θ-tantalum nitride, (101̄0) biaxial strain, ε_∥ = -3.6%, ε_⊥ = 0 | revTPSS | density of states within about 0.2 eV of the Fermi level: 0.035 states/eV per atom
intermetallic VFe₂Al (P4/mmm, tetragonal) | MGGAC | density of states within about 0.2 eV of the Fermi level: 0.249 states/eV per atom | mean Fermi velocity: 2.545 10⁵ m/s
KReBr6 (R-3), -1% biaxial strain in the (0001) plane | OFR2 | density of states within about 0.2 eV of the Fermi level: 0.596 states/eV per atom | spin polarisation near the Fermi level: 100 % | largest spin moment on one atom: 1.650 μB
intermetallic Pd₂NiSn₄ (R3̄m, rhombohedral), uniaxial [11̄00] strain of +3% | GGA-PBEsol | density of states within about 0.2 eV of the Fermi level: 0.372 states/eV per atom | energy relative to the unstrained cell: 4.231 meV/atom | uniaxial stress, positive in tension: 2.228 GPa
intermetallic Sc₂Fe₂Zn (Immm, orthorhombic) | r²SCAN | density of states within about 0.2 eV of the Fermi level: 0.827 states/eV per atom | spin polarisation near the Fermi level: -36.03 % | largest spin moment on one atom: 2.147 μB
NbMo₃CN₃ (P3m1, trigonal), under biaxial strain of +2.4% in the (0001) plane | HSE | density of states within about 0.2 eV of the Fermi level: 0.240 states/eV per atom
MoAg (Pm-3m) | WC | density of states within about 0.2 eV of the Fermi level: 1.375 states/eV per atom | mean Fermi velocity: 3.996 10⁵ m/s
SrNi₂P₂ (strontium nickel phosphide) (I4/mmm, tetragonal), under biaxial strain of -1.2% in the (110) plane | r²SCAN | density of states within about 0.2 eV of the Fermi level: 0.589 states/eV per atom | energy relative to the unstrained cell: 1.712 meV/atom | mean in-plane stress, positive in tension: -1.354 GPa
intermetallic BaPbBi₂ (Cmcm, orthorhombic), at the lattice parameters of BaSnBi₂ | v2-sregTM (remark: doubtful) | density of states within about 0.2 eV of the Fermi level: 0.417 states/eV per atom
ordered Hg₀.₈Zn₀.₂Se (R3̄m, rhombohedral) | BEEF-vdW | density of states within about 0.2 eV of the Fermi level: 0.443 states/eV per atom
intermetallic Mn₅FeCo₄ (P4/mmm, tetragonal) | DFT-LDA | density of states within about 0.2 eV of the Fermi level: 1.026 states/eV per atom | spin polarisation near the Fermi level: 78.11 % | largest spin moment on one atom: 2.723 μB
La₃B₂C₂N₂ (C2/m, monoclinic) | SCAN | density of states within about 0.2 eV of the Fermi level: 0.222 states/eV per atom
PtAl4Ga (P4/mmm) | GGA-PBEsol | density of states within about 0.2 eV of the Fermi level: 0.262 states/eV per atom
TiNbSe₂Te₂ (P3m1, trigonal) | HSE | density of states within about 0.2 eV of the Fermi level: 0.462 states/eV per atom
intermetallic Al₄Ni₃Ag (P4̄m2, tetragonal), +1.6% uniaxial deformation along [001], cell otherwise fixed | SCAN+rVV10 | density of states within about 0.2 eV of the Fermi level: 0.323 states/eV per atom
VZrS4 (I-4) | GGA-PBEsol | density of states within about 0.2 eV of the Fermi level: 0.645 states/eV per atom | spin polarisation near the Fermi level: 89.41 % | largest spin moment on one atom: 0.807 μB